clean GaAs(110) surface, surface Ga atom (bonded to 3 As, and to C of the adsorbate; 0.3 Å below the adsorbate-free surface's top heavy atom) beside intact adsorbed hexafluorobutadiene, adsorbate coverage of 0.74 per nm² | HSE06 ΔSCF on r2SCAN+rVV10 geometries (remark: its lab check passed, but had no case like this; its calibration, in a metal, may not carry over) | core-level Ga 2p3/2 binding energy (from the vacuum level of the adsorbate-free surface, calibrated to one measured line): 1121.72 eV
bare GaN(10-10), surface Ga atom (bonded to 3 N, and to Cl of the adsorbate; level with the adsorbate-free surface's top heavy atom) beside reacted HCl (split into Cl (on Ga) and H (on N)), coverage 1.01 per nm² | HSE06 ΔSCF on r2SCAN+rVV10 geometries (remark: its lab check passed, but had no case like this; its calibration, in a metal, may not carry over; other products may be lower) | core-level Ga 2p3/2 binding energy (from the vacuum level of the adsorbate-free surface, calibrated to one measured line): 1122.13 eV
pristine tantalum (110) substrate, Ga atom (in CH3Ga; bonded to C, and to 3 Ta of the surface) of reacted GaMe3 (split into CH3Ga (on Ta) and 2 × CH3 (on Ta)), adsorbate coverage of 0.81 per nm² | r2SCAN ΔSCF on r2SCAN+rVV10 geometries (remark: its lab check passed, but had no case like this; its calibration, in a metal, may not carry over; other products may be lower) | core-level Ga 2p3/2 binding energy (from the Fermi level, calibrated to one measured line): 1115.97 eV
uncovered (100) face of Si0.5Ge0.5, reconstructed into asymmetric dimers with primitive (2×2) periodicity, Ga atom (in C4H10Ga; bonded to 2 C, and to Ge of the surface) of reacted GaEt3 (split into C4H10Ga (on Ge) and C2H5 (on Si)), adsorbate coverage of 0.82 per nm² | PBEsol ΔSCF on r2SCAN+rVV10 geometries (remark: its lab check passed, but had no case like this; one random arrangement of the alloy; its calibration, in a metal, may not carry over; other products may be lower) | core-level Ga 2p3/2 binding energy (from the vacuum level of the adsorbate-free surface, calibrated to one measured line): 1121.72 eV